{"compound": "amorphous InGaZnO₄ quenched at 3 K/ps", "system": "Ga atom (neighbours O at 1.76, 1.79 and 1.81 Å; nearest metal Zn at 3.10 Å; 2.25 Å from the defect) at an O vacancy (charge +2; the missing O was bonded to 1 In and 2 Ga; nearest metals Ga at 2.2 Å, In at 2.5 Å, Ga at 2.7 Å, Ga at 3.2 Å and In at 3.7 Å)", "method": "DFT-r2SCAN", "remark": "such values missed their lab check; a learned potential made the glass; includes a lasting rearrangement of the glass", "⁷¹Ga QCC (C_Q) [MHz]": 63.1, "η (EFG)": 0.36}